Calculated properties

We ran r2SCAN+rVV10 on YMoSbO7 [P21/c] and found that its calculated minimum vertical gap between the valence and conduction bands is 2.46 eV.